Simulation summary

As4Se3O4 (Amm2, orthorhombic) by mTASK → computed energy gap 0.00 eV
TaCs2OCl5 (I4mm, tetragonal) by r2SCAN+D3(BJ) (remark: without LO-TO splitting) → highest optical phonon frequency at Γ 921 cm^-1
AlV2 (I4/mmm, tetragonal) by OFR2 → mean density of states in a window of roughly ±0.2 eV centred on E_F 0.878 states/eV per atom, mean carrier speed at the Fermi energy 2.848 10⁵ m/s
OsBeSi (I4mm, tetragonal) by DFT-r2SCAN → volume 11.3 Å³/atom
palladium diphosphide (PdP2) (C2/c, monoclinic), uniaxial strain ∥ [001]: -1.6% by DFT-PBEsol → strain energy per atom 4.030 meV/atom, uniaxial normal stress (compression negative) -4.888 GPa
Ca4BaTe5 (C2/m, monoclinic), biaxial ε_∥ = -3%, (001) plane by DFT-PBEsol → volume 31.9 Å³/atom
ZnPd3Ca2 (R-3m, rhombohedral) by DFT-PBEsol → enthalpy of formation -0.71 eV/atom
SnGe7Si4 (P1), +0.8% biaxial strain in the (001) plane by DFT-HSE06 → computed energy gap 0.77 eV
Zn2AgV (P4/mmm, tetragonal), using the VAgAl2 cell parameters by DFT-HSE06 → mean density of states in a window of roughly ±0.2 eV centred on E_F 0.391 states/eV per atom, mean carrier speed at the Fermi energy 5.492 10⁵ m/s
Nb2TaTiC2 (P3m1, trigonal) by RPA@r2SCAN → enthalpy of formation -0.61 eV/atom
CuInY (I4mm, tetragonal) by DFT-HSE06 → lowest zone-center optical phonon frequency (negative if imaginary) 105.1 cm^-1
ZrPt7 (Fm-3m) by DFT-HSE06 → enthalpy of formation -0.58 eV/atom